DFT results

| crystal | symmetry | method | remark | net magnetic moment μ [Bohr magnetons per atom] |
|---|---|---|---|---|
| CrHf(BO3)2 | P-1 | GGA-PBE | - | 0.0 |
| Tl2Nb2O7 | Imma | HSE | - | 0.0 |
| orthorhombic La3SbSe3 | Pnma | HSEsol | - | 0.0 |
| monoclinic BeMgP2 | C2 | LAK | - | 0.0 |
| cubic AsCo3Fe4 | Im-3m | r²SCAN | - | 2.1 |
| double perovskite MnO6Sr2Te | P2_1/c | HSE | - | 0.0 |
| Na4Hg3O4 | P4/mmm | r2SCAN+rVV10 | - | 0.0 |
| tetragonal Ba3Br8Pb | I4/mmm | r²SCAN | - | 0.0 |
| hexagonal Cu2Ir3Sr | P6/mmm | r²SCAN | - | 0.0 |
| Y2PtSi3 | Fmmm | r²SCAN | - | 0.0 |
| Mg2TcH7 | I4/mmm | r²SCAN | the magnetic order is undecided | 0.1 |
| trigonal F6Na2Ti | P321 | r²SCAN | - | 0.0 |
| TlPrHg2Te4 | P3m1 | r2SCAN+rVV10 | 4f moments left out | 0.0 |
| tetragonal Cs2H4Pt | I4/mmm | r²SCAN | - | 0.0 |
| trigonal O14P2Pb3TeZn3 | P321 | r2SCAN+rVV10 | - | 0.0 |
| hexagonal Co2Fe3Y | P6/mmm | r²SCAN | - | 1.8 |
| tetragonal CaNiSn3 | I4mm | r²SCAN | - | 0.0 |
| SrAlGeH | P3m1 | GGA-PBE | - | 0.0 |
| trigonal F6GaTl3 | P-31c | GGA-PBE | - | 0.0 |
| Ga2SeS2 | Imm2 | GGA-PBE | - | 0.0 |
| rhombohedral Cl6MnRe | R-3 | r2SCAN+U | - | 0.2 |
| pyrochlore Hf2Lu2O7 | - | r2SCANh | - | 0.0 |
| ScS2 | Pa-3 | GGA-PBE | - | 0.0 |
| monoclinic FeO6SrTe | C2 | r2SCAN+U | the magnetic order is undecided | 0.4 |
| orthorhombic MgNb2O4 | Pnnm | GGA-PBE | - | 0.0 |
| tetragonal HNaO | I4/mmm | r2SCAN+rVV10 | - | 0.0 |
| orthorhombic CFeGd2La | Pnma | GGA-PBE | - | 2.8 |
| tetragonal AgBiF4 | I4_1/amd | r²SCAN | - | 0.0 |
| triclinic GdLu2O6Sc | P-1 | GGA-PBE | - | 0.0 |
| trigonal AuC2K3N2 | P-3m1 | r²SCAN | - | 0.0 |
| tetragonal C4CdN4Se4Zn | I-4 | r²SCAN | - | 0.0 |
| hexagonal S6ScTlZr2 | P6_3/mcm | r2SCAN+rVV10 | - | 0.0 |